Calculated properties

formula & symmetry & system & method & remark & electron affinity χ [eV] \\
\hline
MgSn2F6 & P21/c & (011) face, F termination above Sn, from the bulk band edges & r2SCAN meta-GGA & - & 2.81 \\
double perovskite LiSm2OsO6 & - & (011) face, half a plane of Li termination above O, from the bulk band edges & HSE06 hybrid DFT & 4f levels left out & 2.27 \\
C8H2Mn2O6 & R-3 & (02-21) face, half a plane of O termination above O, half a plane of O, C, H, Mn, HO, Mn, HC, O, C, C2O2, 2 C, MnC, C, O, CO, 2 C, 2 C, CO, O, C, MnC, 2 C, C2O2, C, O, HC, Mn, HO, Mn, H, C, 2 O, O, O, 2 O and C, from the bulk band edges & HSE06 hybrid DFT & - & 3.67 \\
KF·2H2O & Pmc21 & (010) surface, ending in FH2 over H, from the bulk band edges & r2SCAN+rVV10 & - & 0.31 \\
NaSrBO3 & P21/c & (100) face, O termination above O and NaSrB, from the bulk band edges & r2SCAN meta-GGA & - & 1.02 \\
BaMn2P2 & I4/mmm & (101) face, half a plane of Ba termination above Mn, from the bulk band edges & r2SCAN meta-GGA & - & 1.82 \\
Cd3O2S & Cc & (101) face, Cd termination above CdO2S, from the bulk band edges & r2SCAN meta-GGA & - & 5.65 \\
BeSiAsP & I212121 & (110) face, BeSiAs2 termination above BeSiP2, from the bulk band edges & HSE06 hybrid DFT & - & 4.23 \\